Simulation summary

compound, space group, case, theory, remark, result
c-BN, -, "Mg_B-Si_B complex, charge 0, atom: Mg with 4 N at 1.80 to 1.85 Å, part of the defect", DFT (r2SCAN), -, Bader charge of Mg (ground state) 1.55 e
zinc-blende GaAs, F-43m, "Mg on Ga's site next to a vacancy of As, charge -2, atom: Mg with 3 As at 2.61 to 2.72 Å and 2 Ga at 2.89 to 3.30 Å, part of the defect", DFT (r2SCAN), -, Bader charge of Mg (ground state) 1.52 e
W₂C, P3̄1m, Mg_W center, DFT (r2SCAN), -, Bader charge of Mg 1.66 e; magnetic moment of Mg 0 μB; relaxation volume 1.0 Å³; shortest Mg-C distance 2.14 Å
TiSi, Pnma, Mg_Ti center, DFT (r2SCAN), -, Bader charge of Mg 1.63 e; magnetic moment of Mg 0 μB; relaxation volume 4.8 Å³; shortest Mg-Si distance 2.58 Å; shortest Mg-Ti distance 3.16 Å
CdSe, P6₃mc, "Mg replacing Cd at the I2 fault, (0001) plane,, q = 0", r²SCAN (VASP), -, Bader charge of Mg (on the site nearest the fault plane) 1.6 e; shortest Mg-Se distance (on the site nearest the fault plane) 2.581 Å; displacement of Mg off its site (on the site nearest the fault plane) 0.00 Å; Bader charge of Mg (far from the fault) 1.6 e; shortest Mg-Se distance (far from the fault) 2.582 Å; displacement of Mg off its site (far from the fault) 0.00 Å
ZrC, Fm3̄m, Mg_Zr center, DFT (r2SCAN), -, Bader charge of Mg 1.70 e; magnetic moment of Mg 0 μB; relaxation volume -0.7 Å³; shortest Mg-C distance 2.41 Å
Mg atom dissolved interstitially in amorphous WO₃, -, "q = +2, cell-to-cell mean", DFT (r2SCAN), a learned potential made the glass; a saddle is unconfirmed, Bader charge of Mg (at the transition state of migration) 1.79 e; net spin moment (at the transition state of migration) 0.0 μB; distance from Mg to its nearest atom (at the transition state of migration) 1.96 Å; strain energy of the glass (at the transition state of migration) 2.43 eV